{"formula": "gas-phase formation of GeI₄ and H₂ from GeHI₃ and HI by protonolysis", "xc": "transition-state theory with Eckart tunneling on ωB97M-V//ωB97X-D3(BJ)", "remark": "this method missed its lab check on rates", "log10 of the rate constant in cm³ molecule⁻¹ s⁻¹ (100 °C, high-pressure limit)": -38.9, "log10 of the rate constant in cm³ molecule⁻¹ s⁻¹ (200 °C, high-pressure limit)": -33.6, "log10 of the rate constant in cm³ molecule⁻¹ s⁻¹ (300 °C, high-pressure limit)": -30.0, "log10 of the rate constant in cm³ molecule⁻¹ s⁻¹ (400 °C, high-pressure limit)": -27.5}
{"formula": "ZrHfO₄", "sg": "#4", "case": "Zr-site Ag, ordered alloy", "xc": "r2SCAN", "Bader charge of the Ag atom (defect charge +1) [e]": 1.22, "Bader charge of the Ag atom (defect charge 0) [e]": 1.33, "Bader charge of the Ag atom (defect charge -1) [e]": 1.23, "Bader charge of the Ag atom (defect charge -2) [e]": 1.03, "Bader charge of the Ag atom (defect charge -3) [e]": 0.69}
{"formula": "gas-phase reaction Cr(CO)5(NMe3) → Cr(CO)4(NMe3) + CO", "xc": "a collision-limit estimate on ωB97M(2)//PBE0-D3(BJ)", "remark": "not checked against measurements", "log10 of an upper bound on the high-pressure rate constant in s⁻¹ (200 °C)": 1.4, "log10 of an upper bound on the high-pressure rate constant in s⁻¹ (300 °C)": 4.3, "log10 of an upper bound on the high-pressure rate constant in s⁻¹ (400 °C)": 6.3}
{"formula": "N diffusion along the coherent interface of Ir(111) with Ru(0001)", "case": "matched at 1:1 surface cells, rotated by 0°, Ru strained by 0.5% and 0.5%", "xc": "PBEsol", "remark": "the same calculation in r2SCAN missed its lab check; an idealized interface", "energy of the substitutional N above the most stable state of N there [eV]": 1.18, "energy of the interstitial N above the most stable state of N there [eV]": 0.00}
{"formula": "hydroxylated rutile SnO₂(110) with terminal OH at 4.7 nm⁻² and bridging OH at 4.7 nm⁻²", "case": "reaction O-SnCl3* + H2O → O-SnCl2(OH)* + HCl (co-reactant's ligand exchange; following O-H* + SnCl4 → O-SnCl3* + HCl; the grafted Sn is bonded to one O and one OH of the surface), slab model with a 1.29 nm² lateral cell", "xc": "transition-state theory on rev-vdW-DF2//r2SCAN+rVV10", "remark": "r2SCAN+rVV10 missed its lab check on barriers; sensitive to the slab's thickness; the products lie above the transition state", "log10 of the rate constant of crossing the barrier in s⁻¹ (from the adsorbed state, 300 °C)": 5.3, "log10 of the rate constant of crossing the barrier in s⁻¹ (from the adsorbed state, 400 °C)": 6.4}
{"formula": "gaseous Ru(CH3CH(CH3)O)F4", "xc": "ωB97X-D3(BJ)", "dipole moment [D]": 3.89}
{"formula": "gaseous triplet CuHBrCl", "xc": "ωB97X-D3(BJ)", "remark": "a species has a lower, rearranged form; a species is a high-lying triplet, not what would really form", "dipole moment [D]": 1.53}
{"formula": "bare Rh(111)", "case": "ordered monolayer of the phosphonic acid C6H2F5O3P (R-PO(OH)2 → RPO3H* + ½ H2, R = pentafluorophenyl), 2.68 molecules per nm², 1 per cell", "xc": "optB88-vdW on rev-vdW-DF2 geometries", "remark": "not checked against measurements", "reaction energy per molecule (from the uncoated surface and the gas, negative if favourable) [eV]": -1.94}
{"formula": "a-InGaZnO (In:Ga:Zn = 1:4:1)", "case": "In atom (bonded to 6 O at 2.06 to 2.45 Å), defect-free quenched configuration #7", "xc": "LAK on r2SCAN geometries", "remark": "such values missed their lab check, which had only other elements; a learned potential made the glass", "quadrupole coupling C_Q of ¹¹⁵In [MHz]": 249}
{"formula": "transition state of the gas-phase addition Nb((CH3)3CN)(N(CH3)2)3 + SiH2Cl2 → Nb(SiH2ClNC(CH3)3)(N(CH3)2)3Cl", "case": "singlet reaction channel", "xc": "ωB97X-D3(BJ)", "magnitude of the imaginary frequency [cm-1]": 47, "total Hirshfeld charge on the first reactant's atoms [e]": 0.47}
{"formula": "ZnMgO₂", "sg": "#26", "case": "Zn-site B, ordered alloy", "xc": "DD-RSH-CAM + a hydrogenic model with r2SCAN's band mass", "remark": "the host's gap may be too wide; this method missed its lab check", "transition level above valence band (+1/0) [eV]": 5.65, "transition level below conduction band (+1/0) [eV]": 0.08}
{"formula": "the gas-phase ion-pair formation e⁻ + AcOtBu → OtBu⁻ + CH3CO⁺ + e⁻", "case": "parent molecule: tert-butyl acetate", "xc": "CCSD(T)//ωB97X-D3(BJ)", "remark": "not checked against measurements", "thermochemical threshold energy at 0 K [eV]": 9.29}
{"formula": "HCOOH* dissociation to COOH* + H* on CO/Ru(0001) with 5.9 CO species/nm²", "case": "slab area 1.02 × 10⁻¹⁴ cm² per cell", "xc": "r2SCAN+rVV10//rev-vdW-DF2", "remark": "the same calculation in rev-vdW-DF2 missed its lab check on clean surfaces' barriers; the barrier may be too high, as the path starts above the reactants' lowest state", "activation barrier from the adsorbed reactant [eV]": 0.35, "reverse activation barrier from the separately adsorbed products [eV]": 1.02, "energy of the transition state less that on the clean surface, both relative to the gas [eV]": 0.12}
{"formula": "the intermediate in the aqueous oxidation of the Ge-Ge bond of Ge(OH)2F-GeH3 (a cluster model of germanium) by H2O2", "case": "3 further explicit waters, etchant at 1 mol/L, multistep oxidation; at this point: adduct", "xc": "B3LYP-D4/C-PCM", "Ge-Ge distance (bond to the leaving group) [Å]": 2.439}
{"formula": "tetragonal TiBaO₃", "sg": "#99", "case": "Ag interstitial", "xc": "r2SCAN", "remark": "the perfect host is probably unstable at 0 K; the spin is unsure; a lower state may be missing", "unpaired electrons (charge +3)": 0.0, "unpaired electrons (charge +2)": 1, "unpaired electrons (charge +1)": 0.0, "local moment on the Ag atom (charge +2, in its PAW sphere) [μB]": 0.35}
{"formula": "CH₃NC(CH₃)O* dissociation to CH₃CNCH₃* + O* at the (111) surface of copper", "xc": "rev-vdW-DF2", "remark": "not checked against measurements", "reaction energy (each species adsorbed separately) [eV]": 1.27}